{"formula": "Ag5In2F12", "sg": "C2/m, monoclinic", "xc": "r2SCAN", "single-crystal elastic constant C46 [GPa]": 5.5}